Relaxed structures from a DFT study of Mn substituting for Co at the coincidence interface of B20 CoSi(001) with O-terminated α-quartz SiO2(0001)

They can include metastable forms and reference structures, such as a clean host or a free molecule. Learned potentials proposed many of the starting structures, and made any amorphous part.

A periodic cell (Co80MnO84Si116, net moment 10.8 μB), relaxed in r2SCAN with the first 53 atoms held:
281
Lattice="8.7644 0 0 -4.3822 17.5288 0 0.4487 0.4788 22.386" pbc="T T T"
Si 4.961 2.106 0.055
Si 5.24 7.024 0.192
Co 1.742 8.999 0.379
Si 0.798 11.449 0.407
Si 0.875 2.585 0.453
Si -3.545 15.672 0.505
Si 0.904 15.664 0.513
Co 1.72 0.313 0.612
Co 6.08 4.742 0.554
Co 1.71 4.808 0.555
Si 0.775 6.864 0.585
Co 6.117 9.206 0.722
Co 1.696 13.531 0.729
Co 6.09 0.322 0.773
Co -2.66 13.545 0.801
Si -0.496 4.602 1.247
Si 8.269 0.207 1.279
Si -0.508 8.976 1.32
Si 3.877 13.313 1.329
Si 3.868 0.141 1.441
Co 3.057 2.437 1.383
Si 3.843 4.599 1.356
Co -1.408 6.84 1.446
Co 3.075 6.915 1.446
Si 3.875 9.056 1.356
Co -1.292 11.284 1.366
Si -0.504 13.457 1.439
Co 7.423 2.461 1.516
Co 2.893 11.208 1.535
Co -1.381 15.606 1.588
Co 3.031 15.618 1.562
Si 5.923 9.866 20.24
Si 1.779 1.91 20.289
Si 1.935 6.838 20.293
Si 1.665 12.05 20.29
Si -2.712 14.77 20.303
Si 1.408 17.558 20.334
Si 5.902 5.007 20.362
O 5.599 11.293 20.96
O 2.257 5.487 21.055
O 2.32 0.68 21.152
O 5.605 1.396 21.216
O 0.958 2.953 21.24
O -2.026 13.551 21.185
O 5.63 6.295 21.336
O 5.339 15.816 21.296
O 1.158 16.252 21.252
O 1.503 8 21.426
O 6.083 8.739 21.401
O 1.635 10.843 21.438
O 1.351 13.187 21.415
O 6.093 3.86 21.544
Si -2.283 12.115 22.076
Co 0.817 1.56 2.694
Si 1.696 3.788 2.692
Si 6.036 3.767 2.701
Co 0.805 5.926 2.729
Co 5.179 5.92 2.687
Si 6.034 8.148 2.744
Si 1.667 8.187 2.698
Co 0.756 10.294 2.698
Co 5.179 1.578 2.758
Co 5.166 10.319 2.788
Si -2.745 12.502 2.766
Si 1.652 12.556 2.8
Co 0.79 14.715 2.846
Co 5.144 14.694 2.806
Si -2.729 16.943 2.795
Si 1.683 16.938 2.823
Si -1.343 5.949 3.541
Si 3.05 5.971 3.539
Si -1.373 10.338 3.53
Si 3.025 1.587 3.56
Si 7.432 1.583 3.578
Co -0.415 3.719 3.618
Co 3.911 3.706 3.625
Co -0.461 8.1 3.623
Co 3.935 8.102 3.648
Si 3.014 10.339 3.587
Si -1.367 14.731 3.643
Si 3.031 14.733 3.639
Co -0.466 12.471 3.671
Co 3.907 12.478 3.682
Co -0.463 16.863 3.715
Co 3.935 16.887 3.684
Co 6.108 4.627 4.872
Co 1.743 4.652 4.878
Si 0.855 6.79 4.936
Si 5.235 6.758 4.938
Co 1.709 9.031 4.901
Co 6.073 9.025 4.903
Co -2.68 13.401 4.926
Co 1.724 0.276 4.955
Co 6.103 0.277 4.954
Si 0.851 2.395 4.957
Si 5.224 2.401 4.963
Si 0.832 11.153 4.979
Si 5.207 11.159 4.986
Co 1.7 13.405 4.963
Si -3.559 15.559 5.017
Si 0.845 15.565 5.063
Si -0.525 4.597 5.74
Si 3.839 0.21 5.846
Si 8.216 0.218 5.838
Co 2.986 2.434 5.839
Co 7.36 2.457 5.811
Si 3.868 4.581 5.757
Co -1.396 6.825 5.793
Co 2.98 6.83 5.824
Si -0.541 8.976 5.752
Si 3.834 8.971 5.786
Co -1.419 11.21 5.826
Si -0.511 13.364 5.783
Si 3.839 13.363 5.822
Co 2.949 11.223 5.866
Co -1.413 15.635 5.867
Co 2.97 15.62 5.885
Co 0.771 1.544 7.111
Co 5.139 1.514 7.098
Si 1.682 3.749 7.129
Co 0.813 5.901 7.07
Co 5.172 5.899 7.081
Si 6.025 8.129 7.122
Co 0.774 10.266 7.101
Co 5.125 10.275 7.122
Si 6.06 3.727 7.193
Si 1.674 8.15 7.174
Si -2.766 12.509 7.181
Co 0.806 14.678 7.213
Co 5.14 14.697 7.154
Si -2.765 16.919 7.247
Si 1.653 12.509 7.348
Si 1.628 16.944 7.323
Si -1.399 14.607 7.822
Co 3.912 3.734 7.947
Co -0.423 3.769 7.946
Si 7.444 5.974 7.941
Si 7.347 1.574 7.953
Si 3.03 5.949 7.957
Co -0.462 8.075 7.952
Si 2.955 10.306 7.979
Si -1.313 10.364 7.991
Co -0.566 12.517 7.954
Co 3.898 12.453 8.011
Si 3.012 14.714 7.963
Si 3.086 1.605 8.072
Co 3.873 8.079 8.07
Co 3.838 16.966 8.101
Co -0.528 16.759 8.293
Co 6.161 4.7 9.228
Co 6.113 9.039 9.2
Co 1.67 0.355 9.289
Co 1.691 4.641 9.269
Co -2.788 13.413 9.341
Si 5.28 6.79 9.353
Co 1.707 8.979 9.435
Si 0.763 2.44 9.53
Si 0.811 6.812 9.48
Si 5.207 11.114 9.455
Co 1.705 15.947 9.479
Co 5.7 0.687 9.611
Mn 0.604 11.33 9.632
Co 2.053 13.444 9.592
Si -2.427 15.695 9.686
Co -0.266 14.331 9.785
Co 7.232 2.656 9.879
Si 4.039 4.694 9.947
Co 4.128 15.235 9.876
Si -0.532 8.996 10.04
Co 2.979 11.097 10.061
Si 8.079 0.419 10.218
Co 3.036 2.579 10.169
Si -0.503 4.715 10.2
Co 2.965 6.686 10.235
Co -1.353 6.932 10.151
Si 4.003 9.028 10.182
Si -0.755 17.726 10.477
Si -1.347 12.385 10.58
Si 4.079 12.985 10.603
Si 5.772 2.097 11.413
Si 1.926 5.08 11.43
Si 1.647 14.712 11.352
O 4.027 8.033 11.597
Si 1.769 10.077 11.556
O 3.957 17.687 11.844
O 0.24 4.925 11.916
O 4.301 2.672 12.012
O 7.112 6.729 12.033
O -1.049 17.136 12.018
O 0.151 14.861 12.064
O 0.275 10.32 12.205
O -1.542 12.149 12.207
O 4.359 12.913 12.231
O 2.587 14.791 12.681
O 6.55 1.826 12.842
O 2.581 4.486 12.796
O 2.491 9.584 12.938
Si -0.648 5.96 12.964
Si -0.462 16.026 13.048
Si 3.678 8.51 13.134
Si 7.919 0.997 13.168
Si -0.598 11.262 13.185
Si 3.698 3.445 13.331
Si 3.654 13.792 13.378
O 0.523 6.848 13.648
O 0.362 1.969 13.654
O 4.951 9.216 13.792
O 0.646 16.763 13.946
O 0.384 12.216 14.027
O -1.506 15.272 14.013
O 4.858 4.261 14.065
O 7.43 5.003 14.07
O 3.103 7.314 14.052
O -1.426 10.281 14.137
O 4.735 14.712 14.099
O 2.951 2.362 14.252
O 2.931 12.817 14.433
O 3.162 17.519 14.373
Si 1.475 2.018 14.837
Si 1.669 7.022 14.776
Si 6.089 9.589 14.868
Si -2.67 14.65 14.942
Si 6.171 4.539 14.967
Si 1.579 12.275 15.114
Si 1.773 17.065 15.063
O -2.392 13.128 15.448
O 1.533 0.555 15.494
O 1.81 5.665 15.616
O 6.574 8.229 15.588
O 6.554 3.176 15.73
O 1.258 8.248 15.741
O 1.903 10.814 15.7
O 1.112 3.135 15.942
O 2.095 15.702 15.857
O 5.621 0.708 16.047
O 5.812 5.714 16.015
O 5.525 10.651 15.951
O 1.098 13.28 16.28
O -2.897 15.541 16.256
Si 1.479 9.572 16.631
Si 5.879 12.091 16.605
Si 1.428 4.527 16.695
Si 6.088 7.151 16.692
Si -2.991 17.073 16.739
Si 5.993 2.098 16.801
Si 1.503 14.691 16.964
O 4.705 7.671 17.34
O 4.519 12.606 17.315
O 0.102 9.963 17.381
O 4.683 2.705 17.514
O 0.084 4.934 17.494
O 4.359 17.259 17.5
O 0.181 15.351 17.591
O 2.695 4.418 17.685
O 2.65 9.313 17.705
O -1.683 11.915 17.684
O -1.706 17.305 17.681
O 7.247 7.018 17.81
O 7.17 1.847 17.87
O 2.655 14.393 18.057
Si 3.815 8.468 18.422
Si -0.627 10.942 18.434
Si 3.784 3.582 18.533
Si -0.672 16.384 18.503
Si 8.163 0.791 18.589
Si -0.533 5.974 18.565
Si 3.794 13.36 18.551
O 0.692 1.551 19.142
O 0.341 17.464 19.139
O 4.744 9.527 19.217
O 0.467 11.841 19.225
O 4.758 4.635 19.314
O 0.664 6.774 19.271
O 4.933 14.164 19.333
O 3.196 7.419 19.46
O -1.426 10.004 19.481
O 3.055 12.265 19.508
O -1.501 15.452 19.514
O 3.047 2.634 19.58
O 7.326 5.164 19.638
O 2.914 17.559 19.724

A periodic cell (Co80MnO84Si116, net moment 24.7 μB), relaxed in r2SCAN with the first 53 atoms held:
281
Lattice="8.7644 0 0 -4.3822 17.5288 0 0.4487 0.4788 22.386" pbc="T T T"
Si 4.961 2.106 0.055
Si 5.24 7.024 0.192
Co 1.742 8.999 0.379
Si 0.798 11.449 0.407
Si 0.875 2.585 0.453
Si -3.545 15.672 0.505
Si 0.904 15.664 0.513
Co 1.72 0.313 0.612
Co 6.08 4.742 0.554
Co 1.71 4.808 0.555
Si 0.775 6.864 0.585
Co 6.117 9.206 0.722
Co 1.696 13.531 0.729
Co 6.09 0.322 0.773
Co -2.66 13.545 0.801
Si -0.496 4.602 1.247
Si 8.269 0.207 1.279
Si -0.508 8.976 1.32
Si 3.877 13.313 1.329
Si 3.868 0.141 1.441
Co 3.057 2.437 1.383
Si 3.843 4.599 1.356
Co -1.408 6.84 1.446
Co 3.075 6.915 1.446
Si 3.875 9.056 1.356
Co -1.292 11.284 1.366
Si -0.504 13.457 1.439
Co 7.423 2.461 1.516
Co 2.893 11.208 1.535
Co -1.381 15.606 1.588
Co 3.031 15.618 1.562
Si 5.923 9.866 20.24
Si 1.779 1.91 20.289
Si 1.935 6.838 20.293
Si 1.665 12.05 20.29
Si -2.712 14.77 20.303
Si 1.408 17.558 20.334
Si 5.902 5.007 20.362
O 5.599 11.293 20.96
O 2.257 5.487 21.055
O 2.32 0.68 21.152
O 5.605 1.396 21.216
O 0.958 2.953 21.24
O -2.026 13.551 21.185
O 5.63 6.295 21.336
O 5.339 15.816 21.296
O 1.158 16.252 21.252
O 1.503 8 21.426
O 6.083 8.739 21.401
O 1.635 10.843 21.438
O 1.351 13.187 21.415
O 6.093 3.86 21.544
Si -2.283 12.115 22.076
Co 0.814 1.563 2.698
Si 1.703 3.801 2.692
Si 6.033 3.773 2.682
Co 0.806 5.928 2.729
Co 5.17 5.916 2.717
Si 6.025 8.15 2.746
Si 1.686 8.173 2.707
Co 0.769 10.276 2.669
Co 5.184 1.574 2.753
Co 5.173 10.335 2.794
Si -2.74 12.513 2.776
Si 1.654 12.557 2.795
Co 5.145 14.705 2.799
Si -2.723 16.947 2.781
Si 1.685 16.932 2.804
Co 0.787 14.71 2.85
Si -1.339 5.962 3.534
Si -1.37 10.349 3.536
Si 3.04 1.595 3.56
Si 7.438 1.591 3.57
Co -0.422 3.714 3.641
Co 3.933 3.715 3.621
Si 3.042 5.972 3.552
Co -0.439 8.11 3.634
Co 3.925 8.104 3.646
Si 3.03 10.342 3.585
Si -1.363 14.732 3.644
Si 3.032 14.731 3.625
Co -0.45 12.469 3.677
Co 3.898 12.48 3.712
Co -0.433 16.882 3.707
Co 3.933 16.882 3.703
Co 1.728 0.288 4.927
Co 6.135 0.29 4.937
Co 1.739 4.639 4.885
Co 6.128 4.627 4.855
Si 0.857 6.772 4.948
Si 5.235 6.765 4.945
Co 1.713 9.049 4.895
Co 6.086 9.018 4.903
Co -2.675 13.411 4.944
Si 0.878 2.411 4.967
Si 5.235 2.413 4.96
Si 0.829 11.158 4.986
Si 5.237 11.17 4.994
Co 1.727 13.406 4.968
Si -3.54 15.558 5.015
Si 0.841 15.564 5.046
Si 3.852 0.214 5.849
Co 3.019 2.433 5.846
Co 7.363 2.47 5.812
Si -0.507 4.613 5.754
Si 3.869 4.585 5.761
Co -1.389 6.826 5.785
Co 2.987 6.828 5.812
Si -0.547 8.985 5.761
Si 3.851 8.961 5.785
Co -1.395 11.221 5.846
Si -0.524 13.357 5.822
Si 3.859 13.369 5.838
Co -1.396 15.639 5.848
Si 8.246 0.206 5.852
Co 2.935 11.239 5.87
Co 2.946 15.635 5.868
Co 5.224 1.499 7.08
Co 0.769 1.553 7.099
Si 1.69 3.747 7.14
Co 0.823 5.908 7.095
Co 5.184 5.895 7.076
Si 6.038 8.136 7.119
Co 0.81 10.241 7.095
Co 5.135 10.29 7.113
Co 5.151 14.726 7.145
Si 6.087 3.736 7.215
Si 1.683 8.121 7.168
Si -2.74 12.543 7.21
Co 0.799 14.68 7.172
Si -2.712 16.964 7.207
Si 1.641 12.48 7.41
Si 1.67 16.934 7.374
Si -1.422 14.66 7.837
Si 7.452 5.998 7.944
Si 2.959 14.683 7.944
Si 7.406 1.53 7.981
Co 3.939 3.73 7.969
Co -0.428 3.786 7.955
Si 3.031 5.947 7.95
Co -0.465 8.11 7.958
Si 2.992 10.293 7.963
Si -1.282 10.392 7.995
Co 3.903 12.48 8.008
Si 3.18 1.597 8.051
Co 3.887 8.069 8.059
Co -0.555 12.579 8.06
Co -0.512 16.796 8.237
Co 3.939 16.911 8.157
Co 1.719 0.475 9.244
Co 6.16 4.733 9.246
Co 6.111 9.059 9.184
Co 1.699 4.639 9.294
Si 5.297 6.823 9.35
Co 1.729 8.938 9.377
Co -2.736 13.418 9.396
Si 0.69 2.448 9.536
Si 0.809 6.814 9.46
Co 0.612 11.133 9.544
Si 5.185 11.113 9.458
Si -2.826 15.794 9.506
Co 1.814 16.015 9.498
Co 5.443 0.849 9.636
Co 1.924 13.354 9.594
Co 7.148 2.677 9.844
Si 4.03 4.732 9.94
Co 3.952 14.944 9.874
Si -0.529 9.106 10.035
Co 2.933 11.075 10.014
Mn -0.329 14.579 9.985
Co -1.337 6.992 10.146
Co 3.039 2.514 10.213
Si -0.512 4.731 10.202
Co 2.959 6.697 10.241
Si 3.987 9.035 10.163
Si 3.242 17.715 10.211
Si -1.25 12.094 10.39
Si -0.861 17.65 10.511
Si 4.035 12.879 10.678
Si 1.798 14.777 11.334
Si 5.704 2.154 11.42
Si 1.884 5.125 11.442
Si 1.649 10.054 11.485
O 4.021 8.053 11.583
O 3.836 17.712 11.768
O 0.195 4.951 11.915
O 4.273 2.829 11.994
O 7.106 6.797 12.023
O -1.392 11.975 12.038
O 0.232 14.857 12.031
O -1.149 17.014 12.029
O 0.205 9.948 12.311
O 4.322 12.77 12.301
O 2.62 14.755 12.74
O 6.494 1.863 12.838
O 2.522 4.554 12.828
O 2.553 9.727 12.833
Si -0.696 5.988 12.962
Si -0.441 15.968 13.048
Si 7.863 1.009 13.121
Si 3.653 8.587 13.1
Si -0.559 11.118 13.136
Si 3.641 3.511 13.349
Si 3.687 13.744 13.417
O 0.332 1.951 13.603
O 0.476 6.838 13.681
O 4.938 9.233 13.796
O 0.493 12.089 13.887
O 0.639 16.785 13.907
O 7.352 5.01 14.029
O 3.036 7.402 14.01
O 4.819 14.67 14.049
O -1.405 15.16 14.047
O 4.78 4.294 14.14
O 2.907 2.361 14.194
O -1.48 10.36 14.195
O 3.139 17.525 14.333
O 2.973 12.834 14.532
Si 1.434 2.025 14.799
Si 1.643 7.048 14.774
Si 6.059 9.598 14.888
Si -2.625 14.607 14.948
Si 6.138 4.546 14.982
Si 1.762 17.063 15.038
Si 1.579 12.25 15.08
O 1.503 0.578 15.491
O -2.384 13.094 15.481
O 1.845 5.698 15.619
O 6.564 8.227 15.578
O 6.542 3.173 15.714
O 1.899 10.816 15.729
O 1.222 8.258 15.752
O 2.073 15.694 15.825
O 1.086 3.175 15.876
O 5.616 0.702 16.031
O 5.488 10.621 16.004
O 5.828 5.712 16.051
O 1.004 13.286 16.186
O -2.882 15.547 16.222
Si 1.468 9.571 16.648
Si 5.869 12.065 16.634
Si 1.432 4.541 16.67
Si 6.095 7.161 16.701
Si -2.988 17.073 16.723
Si 5.997 2.088 16.79
Si 1.466 14.664 16.912
O 4.71 7.674 17.348
O 4.519 12.598 17.336
O 0.094 9.955 17.399
O 4.696 2.693 17.522
O 0.092 4.951 17.476
O 4.369 17.237 17.504
O 0.167 15.341 17.57
O 2.695 4.387 17.659
O 2.642 9.302 17.714
O -1.696 11.9 17.715
O -1.698 17.305 17.658
O 7.187 1.832 17.842
O 7.259 7.041 17.814
O 2.619 14.34 17.999
Si 3.816 8.468 18.428
Si 3.786 3.574 18.529
Si -0.628 10.936 18.452
Si 3.782 13.363 18.549
Si -0.673 16.379 18.489
Si 8.17 0.78 18.582
Si -0.53 5.98 18.558
O 0.694 1.546 19.138
O 0.344 17.45 19.135
O 4.744 9.532 19.217
O 0.47 11.845 19.224
O 4.755 4.631 19.314
O 0.668 6.773 19.269
O 4.907 14.188 19.336
O 3.201 7.42 19.469
O -1.415 9.996 19.504
O 3.058 12.27 19.519
O -1.508 15.449 19.5
O 3.047 2.634 19.579
O 7.321 5.167 19.624
O 2.913 17.562 19.72

A periodic cell (Co80MnO84Si116, net moment 26 μB), relaxed in r2SCAN with the first 53 atoms held:
281
Lattice="8.7644 0 0 -4.3822 17.5288 0 0.4487 0.4788 22.386" pbc="T T T"
Si 4.961 2.106 0.055
Si 5.24 7.024 0.192
Co 1.742 8.999 0.379
Si 0.798 11.449 0.407
Si 0.875 2.585 0.453
Si -3.545 15.672 0.505
Si 0.904 15.664 0.513
Co 1.72 0.313 0.612
Co 6.08 4.742 0.554
Co 1.71 4.808 0.555
Si 0.775 6.864 0.585
Co 6.117 9.206 0.722
Co 1.696 13.531 0.729
Co 6.09 0.322 0.773
Co -2.66 13.545 0.801
Si -0.496 4.602 1.247
Si 8.269 0.207 1.279
Si -0.508 8.976 1.32
Si 3.877 13.313 1.329
Si 3.868 0.141 1.441
Co 3.057 2.437 1.383
Si 3.843 4.599 1.356
Co -1.408 6.84 1.446
Co 3.075 6.915 1.446
Si 3.875 9.056 1.356
Co -1.292 11.284 1.366
Si -0.504 13.457 1.439
Co 7.423 2.461 1.516
Co 2.893 11.208 1.535
Co -1.381 15.606 1.588
Co 3.031 15.618 1.562
Si 5.923 9.866 20.24
Si 1.779 1.91 20.289
Si 1.935 6.838 20.293
Si 1.665 12.05 20.29
Si -2.712 14.77 20.303
Si 1.408 17.558 20.334
Si 5.902 5.007 20.362
O 5.599 11.293 20.96
O 2.257 5.487 21.055
O 2.32 0.68 21.152
O 5.605 1.396 21.216
O 0.958 2.953 21.24
O -2.026 13.551 21.185
O 5.63 6.295 21.336
O 5.339 15.816 21.296
O 1.158 16.252 21.252
O 1.503 8 21.426
O 6.083 8.739 21.401
O 1.635 10.843 21.438
O 1.351 13.187 21.415
O 6.093 3.86 21.544
Si -2.283 12.115 22.076
Co 0.817 1.566 2.694
Co 5.184 1.576 2.744
Si 1.702 3.797 2.691
Si 6.035 3.772 2.681
Co 0.805 5.921 2.733
Co 5.169 5.913 2.714
Si 6.025 8.148 2.746
Si 1.686 8.171 2.707
Co 0.768 10.275 2.667
Co 5.171 10.332 2.792
Si -2.739 12.51 2.776
Si 1.653 12.557 2.796
Co 0.787 14.71 2.85
Co 5.142 14.696 2.8
Si -2.725 16.944 2.78
Si 1.69 16.933 2.805
Si -1.339 5.959 3.534
Si -1.372 10.345 3.537
Si 3.038 1.588 3.554
Si 7.439 1.58 3.567
Co -0.421 3.711 3.641
Co 3.934 3.713 3.621
Si 3.043 5.97 3.554
Co -0.438 8.105 3.633
Co 3.925 8.101 3.645
Si 3.031 10.341 3.586
Si -1.365 14.728 3.643
Si 3.031 14.734 3.633
Co -0.457 12.464 3.67
Co 3.906 12.479 3.712
Co -0.43 16.876 3.703
Co 3.936 16.881 3.684
Co 1.723 0.277 4.923
Co 6.128 0.283 4.939
Si 5.245 2.408 4.945
Co 1.741 4.63 4.882
Co 6.129 4.628 4.855
Si 5.234 6.763 4.945
Co 1.714 9.045 4.89
Co 6.083 9.016 4.901
Co -2.684 13.412 4.942
Si 0.874 2.398 4.966
Si 0.856 6.766 4.953
Si 0.825 11.156 4.982
Si 5.234 11.167 4.997
Co 1.721 13.393 4.954
Si -3.555 15.555 5.025
Si 0.847 15.558 5.055
Si 3.849 0.211 5.825
Si 8.25 0.202 5.843
Co 3.018 2.442 5.82
Co 7.367 2.459 5.799
Si -0.505 4.6 5.757
Si 3.87 4.579 5.767
Co -1.392 6.815 5.782
Co 2.99 6.818 5.813
Si -0.552 8.979 5.761
Si 3.848 8.956 5.785
Co -1.401 11.211 5.847
Si -0.525 13.355 5.811
Si 3.847 13.378 5.841
Co -1.413 15.624 5.837
Co 2.933 11.238 5.871
Co 2.973 15.626 5.878
Co 0.782 1.532 7.113
Co 5.233 1.509 7.068
Co 0.836 5.89 7.094
Co 5.185 5.886 7.074
Si 6.043 8.137 7.113
Co 0.809 10.227 7.081
Co 5.123 10.285 7.113
Si 1.701 3.73 7.161
Si 6.092 3.73 7.208
Si 1.687 8.112 7.162
Si -2.751 12.528 7.207
Co 0.789 14.684 7.172
Co 5.122 14.713 7.187
Si -2.732 16.924 7.233
Si 1.693 16.931 7.334
Si 1.625 12.492 7.38
Si -1.414 14.645 7.825
Si 7.461 5.986 7.938
Co -0.46 8.089 7.944
Si 7.408 1.532 7.971
Si 3.141 1.563 7.957
Co 3.941 3.704 7.99
Co -0.427 3.774 7.958
Si 3.034 5.936 7.959
Si 2.984 10.295 7.967
Si -1.262 10.405 8.04
Co 3.877 12.485 8.014
Co -0.561 12.555 8.022
Si 2.919 14.694 7.982
Co 3.89 8.068 8.058
Co -0.468 16.841 8.101
Co 3.898 16.913 8.184
Co 6.176 4.728 9.238
Co 6.125 9.056 9.176
Co 1.793 0.43 9.262
Co 1.724 4.601 9.322
Si 5.311 6.825 9.338
Si 0.814 6.793 9.441
Co 1.732 8.923 9.376
Co -2.73 13.399 9.361
Si 0.674 2.396 9.517
Co 0.683 11.114 9.482
Si 5.231 11.126 9.454
Co 1.686 16.058 9.521
Co 5.393 0.917 9.621
Co 1.791 13.362 9.618
Si -2.722 15.736 9.62
Co 7.147 2.672 9.848
Co -0.397 14.798 9.813
Co 3.964 14.994 9.903
Si 4.06 4.782 9.966
Si -0.523 9.087 10.019
Co 2.952 11.068 10.02
Co -1.327 6.976 10.139
Si -0.487 4.712 10.208
Co 2.95 6.722 10.236
Si 4.009 9.049 10.159
Si 3.204 17.71 10.226
Mn 3.208 2.429 10.299
Si -0.892 12.525 10.377
Si -0.737 17.241 10.453
Si 4.069 12.879 10.628
Si 1.615 14.798 11.354
Si 5.786 2.165 11.472
Si 1.909 5.14 11.453
Si 1.619 10.027 11.454
O 4.031 8.063 11.577
O 3.828 17.692 11.772
O 0.219 4.965 11.928
O 7.108 6.789 12.013
O -1.218 12.171 11.964
O 4.315 2.721 12.089
O -1.065 16.984 12.075
O 0.151 9.982 12.244
O 4.339 12.755 12.255
O 0.285 14.804 12.345
O 2.768 14.836 12.527
O 2.549 4.5 12.811
O 2.482 9.68 12.82
O 6.564 1.867 12.885
Si -0.684 6 12.959
Si 7.922 0.991 13.14
Si 3.621 8.575 13.09
Si -0.568 11.184 13.072
Si -0.405 16.005 13.192
Si 3.713 13.788 13.324
Si 3.676 3.5 13.391
O 0.407 1.928 13.589
O 0.462 6.875 13.687
O 4.861 9.251 13.827
O 0.493 12.037 13.931
O 7.381 5.018 14.033
O 3.029 7.367 13.983
O -1.605 10.45 14.038
O 4.865 14.674 13.979
O 0.661 16.895 13.999
O 4.813 4.324 14.135
O -1.405 15.308 14.234
O 2.949 2.387 14.286
O 2.93 12.936 14.44
O 3.201 17.527 14.369
Si 1.459 2.034 14.829
Si 1.637 7.073 14.773
Si 6.031 9.656 14.849
Si 6.161 4.591 14.991
Si -2.663 14.657 14.994
Si 1.606 12.28 15.072
Si 1.82 17.107 15.099
O 1.521 0.592 15.522
O -2.388 13.148 15.515
O 1.82 5.728 15.632
O 6.585 8.307 15.557
O 1.256 8.321 15.72
O 2 10.872 15.75
O 6.555 3.236 15.761
O 1.062 3.195 15.88
O 2.105 15.714 15.853
O 5.841 5.788 16.019
O 5.499 10.669 15.991
O 5.714 0.742 16.11
O 1.028 13.306 16.184
O -3.052 15.556 16.265
Si 1.496 9.625 16.636
Si 5.861 12.103 16.645
Si 1.408 4.562 16.675
Si 6.111 7.233 16.678
Si -3.047 17.091 16.748
Si 6.011 2.156 16.84
Si 1.469 14.684 16.921
O 4.719 7.73 17.328
O 0.1 10.024 17.347
O 4.495 12.62 17.33
O 4.664 2.728 17.508
O 0.064 4.975 17.468
O 0.152 15.359 17.549
O 4.298 17.328 17.481
O 2.664 4.409 17.676
O 2.622 9.313 17.741
O -1.716 11.93 17.739
O -1.751 17.277 17.688
O 7.267 7.09 17.799
O 7.162 1.948 17.947
O 2.597 14.357 18.035
Si 3.81 8.479 18.43
Si -0.636 10.953 18.441
Si 3.765 3.596 18.535
Si -0.684 16.377 18.494
Si 8.143 0.841 18.604
Si -0.543 6.011 18.55
Si 3.77 13.376 18.557
O 0.7 1.558 19.138
O 0.337 17.449 19.136
O 4.728 9.537 19.236
O 0.464 11.845 19.231
O 4.745 4.64 19.321
O 0.664 6.781 19.272
O 4.906 14.195 19.336
O 3.202 7.408 19.456
O -1.424 9.99 19.477
O 3.058 12.271 19.522
O -1.491 15.432 19.513
O 3.045 2.639 19.584
O 7.307 5.192 19.609
O 2.912 17.576 19.728
